Computed values

Within ωB97X, Al2Bi2Li4Se3S5 (P1, #1) is found to have a computed energy gap of 6.10 eV.